Computed values

[HSE06] zircon (ZrSiO4), germanium interstitial migration, path: the lowest for long-range travel along one line, charge 0 (remark: a rival form or path lies close; not checked against measurements): activation volume for migration (positive when the barrier increases with pressure) = 0.5 Å³, strain derivative of the migration barrier for biaxial strain in the (001) plane (tensile positive) = -50 meV/%, lowest (signed) strain coefficient of the migration energy among orientations, under uniaxial tension along [100] = -30 meV/%, maximum strain derivative of the migration barrier over orientations, uniaxial stress along [100] (tensile strain positive) = -18 meV/%
[r2SCAN] C-type scandium oxide, silver interstitial migration, path: the lowest for long-range travel, charge +1 (remark: a rival form or path lies close; not checked against measurements): activation volume for migration (positive when the barrier increases with pressure) = 3.8 Å³, rate of change of the diffusion barrier with equibiaxial tensile strain in the (001) plane, lowest value over orientations = -62 meV/%, strain derivative of the migration barrier for biaxial strain in the (001) plane (tensile positive), maximum over orientations = -23 meV/%, lowest (signed) strain coefficient of the migration energy among orientations, under uniaxial tension along [110] = -70 meV/%, maximum strain derivative of the migration barrier over orientations, uniaxial stress along [110] (tensile strain positive) = 53 meV/%
[HSE06] zinc-blende InP (space group F-43m), Cl migration by the interstitial mechanism, path: the lowest for long-range travel, charge -1 (remark: the same calculation in r2SCAN missed its lab check): activation volume for migration (positive when the barrier increases with pressure) = 3.2 Å³, rate of change of the diffusion barrier with equibiaxial tensile strain in the (001) plane, lowest value over orientations = -31 meV/%, strain derivative of the migration barrier for biaxial strain in the (001) plane (tensile positive), maximum over orientations = -4 meV/%, lowest (signed) strain coefficient of the migration energy among orientations, under uniaxial tension along [110] = -41 meV/%, maximum strain derivative of the migration barrier over orientations, uniaxial stress along [110] (tensile strain positive) = 31 meV/%